Calculated properties

Within LAK on r2SCAN geometries, an O atom (bonded to 3 In and 1 Ga; 3.01 Å from the defect) at two interstitial H from a split H2 (charge 0; as one H on metal and a hydroxyl; the metals nearest to either H are In at 1.7 Å, Ga at 2.5 Å, In at 2.7 Å, In at 2.8 Å and In at 3.0 Å) in amorphous indium gallium oxide with an atomic In:Ga ratio of 2:1 (remark: such values missed their lab check; a learned potential made the glass) is found to have a ¹⁷O quadrupole coupling C_Q (eQV_zz/h) of 2.19 MHz.
An O atom (bonded to 3 In and 1 Zn; 2.90 Å from the defect) at an O vacancy (charge +2; the missing O was bonded to 2 In and 1 Ga; nearest metals Ga at 2.1 Å, In at 2.4 Å, In at 2.4 Å, Zn at 2.9 Å and In at 3.5 Å) in amorphous InGaZnO_x (In/Ga/Zn molar ratio 10/1/1) was studied in DFT-r2SCAN (remark: not checked against measurements; a learned potential made the glass; without the cell's charged background, about 0.2 eV higher per unit of positive charge; with the core hole its sign may differ), where its O 1s binding energy shift in the initial-state approximation, relative to the O mean in the pristine film equals -0.17 eV and its initial-state oxygen 1s core-electron binding energy minus that of the same atom without the defect equals 0.01 eV.
a Si dangling bond (backed by two C and one N) with added S near the interface of nitrided SiO2 on 4H-SiC(11-20) (0.7 Å into the 4H-SiC from interface 2) was studied in DFT-HSE06 (remark: one site in one model; a lower structure may be missing; this method missed its lab check), where its E(0/-1) − EV in terms of the 4H-SiC valence band edge equals 1.46 eV.
interfacial diffusion of Sc along the Ti-terminated Rh(111)–TiN(111) coincidence boundary (16:13 heterointerface supercell, azimuthal angle 13.9°, misfit strain of -0.4% and -0.4% accommodated in TiN) was studied in DFT-PBEsol (remark: the same calculation in r2SCAN missed its lab check; an idealized interface; metastable, as the host can rebuild around the defect), where its energy of the Sc–vacancy pair on the Rh lattice sites above the Sc ground-state configuration there equals 1.38 eV.
The band of the Si-O stretch of OH bonded to Si (mixed with the bend of OH bonded to Si; motion of the slab's own bonds; the lower in wavenumber of 2 such; 2 modes per cell) at the reacting site after the step O-H* + HfCp2Me2 → O-Hf(C5H5)2Me* + CH4 on α-cristobalite SiO2(101) with 4.9 single silanols per nm² (1.6 nm² cell) was studied in r2SCAN+rVV10 (remark: such values missed their lab check in r2SCAN+rVV10; the product may have lower forms), where its lowest harmonic frequency in the band equals 888 1/cm, its harmonic wave number of the uppermost mode in the band equals 907 1/cm, its vibrational wavenumber (harmonic, probing field normal to the surface) equals 890 1/cm and its harmonic vibrational wavenumber for polarisation in the surface plane equals 899 1/cm.
The band of the O-H stretch of OH bonded to Ga and Ti (one mode per cell) at the reacting site after the step O-H* + TiCl4 → O-TiCl3* + HCl on amorphous InGaZnO4 surface with 6.9 OH groups per nm² (supercell cross-section 1.2 nm²) was studied in rev-vdW-DF2 (remark: one small patch, and a learned potential made the glass; the product may have lower forms), where its mean length of the bonds involved in the stretch equals 0.980 Å.
one Se atom on a free-standing trigonal-prismatic (1H) MoS2 monolayer with one missing S in each face at the closest possible spacing was studied in transition-state theory on r2SCAN+rVV10 (remark: not checked against measurements; bonds of the sheet break open; only between two bound sites, not for getting free; assumes that the spin changes freely; rough, by a factor of ten or more; no tunnelling), where its lg(k_cross/s⁻¹) for the barrier through the sheet (from the landing site, 25 °C) equals -48.4, its log10 A in s⁻¹, penetration from the landing site, 25 °C equals 12.4, its lg(k_cross/s⁻¹) for the barrier through the sheet (from the landing site, 400 °C) equals -14.5 and its log10 A in s⁻¹, penetration from the landing site, 400 °C equals 12.4.
a shorted capacitor of wurtzite Zn0.67Mg0.33O (0001) between Hf-ended HfN(111) electrodes (8 cation planes thick, ordered alloy with zigzag chains of the rarer cation, rock-salt HfN strained to fit the film, single domain, at the interface that the polarization points away from) was studied in r2SCAN+rVV10 (remark: not checked against measurements; an interface reacted), where its number of contacts from film O to electrode Hf, normalized by interface area equals 33.0 per nm², its minimum distance between O in the film and Hf in the electrode equals 2.11 Å, its average O(film)–Hf(electrode) contact distance equals 2.14 Å, its number of contacts from film Mg to electrode Hf, normalized by interface area equals 7.3 per nm², its minimum distance between Mg in the film and Hf in the electrode equals 3.61 Å and its average Mg(film)–Hf(electrode) contact distance equals 3.61 Å.
An O atom (neighbours Ga at 1.81 Å (which has 4 O), In at 2.15 Å (6 O), In at 2.17 Å (4 O); 2.85 Å from the defect) at an O vacancy holding one H (charge -1; as H on metal; the missing O was bonded to 2 In, 1 Ga and 1 Zn; nearest metals Ga at 2.1 Å, In at 2.1 Å, Zn at 2.5 Å, In at 2.5 Å and In at 3.6 Å) in amorphous InGaZnO_x (In/Ga/Zn molar ratio 3/2/1) was studied in r2SCAN ΔSCF (remark: not checked against measurements; a learned potential made the glass; metals trap two of the electrons, and in HSE06 such forms are almost never as stable as charge +1; includes a lasting rearrangement of the glass; without the cell's charged background, about 0.2 eV higher per unit of positive charge), where its O 1s chemical shift in binding energy, referenced to the average of all O sites in the defect-free film equals -0.56 eV.
Within HSE06 on r2SCAN geometries, an O atom (bonded to 4 In; 3.25 Å from the defect) at two interstitial H from a split H2 (charge 0; as one H on metal and a hydroxyl; the metals nearest to either H are In at 1.9 Å, In at 2.1 Å, In at 2.6 Å, In at 2.6 Å and In at 3.1 Å) in amorphous form of In2O3 (remark: such values missed their lab check; a learned potential made the glass; includes a lasting rearrangement of the glass) is found to have a ¹⁷O quadrupole coupling C_Q (eQV_zz/h) of -2.23 MHz.
An O atom (of a hydroxyl; neighbours Ga at 1.88 Å (which has 5 O), In at 2.59 Å (6 O); H at 0.968 Å; 0.97 Å from the defect) at interstitial H (charge +1; as a hydroxyl; nearest metals Ga at 2.4 Å, Zn at 2.6 Å, In at 3.0 Å, Ga at 3.1 Å and Zn at 3.3 Å) in amorphous InGaZnO_x (In/Ga/Zn molar ratio 1/3/2) was studied in r2SCAN with half a core hole (remark: such values missed their lab check; a learned potential made the glass), where its shift in the O K-edge absorption threshold with respect to the same atom without the defect equals 1.65 eV and its shift of the intensity-weighted mean energy of the O K-edge absorption vs. the same atom with the defect absent equals 1.05 eV.
C_Hf defect near the interface between amorphous HfO2 and the amorphous SiO2 beneath it (0.1 Å deep in the a-SiO2 layer measured from interface 2, bonded to 7 O) was studied in TASK (remark: one site in one model; a metastable level in HSE06; includes a wider rearrangement of the stack; not converged with the cell's size; the same calculation in HSE06 missed its lab check), where its Et − Ev (+1/0), a-HfO2 equals 0.01 eV, its Et − Ev (0/-1), a-HfO2 equals 4.44 eV, its Et − Ev (-1/-2), a-HfO2 equals 2.19 eV, its Et − Ev (-2/-3), a-HfO2 equals 4.98 eV and its Et − Ev (-3/-4), a-HfO2 equals 3.81 eV.